CsVN₂ (space group No. 227); HSE06; computed band gap 1.3 eV
Zn₂YSnN (space group No. 123), fixed Mg₂YSnN cell; PBEsol; average distance from each atom to its closest neighbor 2.410 angstrom; average of the 2 shortest interatomic distances from the Zn site 2.195 angstrom
WPtAu (space group No. 107), fixed WPtNi cell; PBEsol (remark: doubtful); Drude plasma frequency for light polarized along c 5.532 eV
CaCdHgF₆ (space group No. 44); PBEsol+D3(BJ); computed band gap 2.6 eV